PBE run on Ag3Cu3Sn2 (Pm) finished: shortest distance from Cu to its first shell of neighbours = 2.618 Å, longest distance from Cu to its first shell of neighbours = 3.290 Å